HSEsol gives a sheet of PbI2 a calculated band gap of 3.19 eV.

optB88-vdW predicts that HgCdBr$_2$I$_2$ (P$\bar{4}$m2, no. 115) ([110] axis strained uniaxially by +1%) has a calculated band gap of 1.11 eV.

r2SCAN meta-GGA predicts that Ti$_3$TaGe$_4$Si$_4$ (C2, no. 5) has a calculated band gap of 0.00 eV.

PBE0 gives Al2AsSb (P3m1) (+1.5% uniaxial strain along [1-100]) a calculated band gap of 1.34 eV.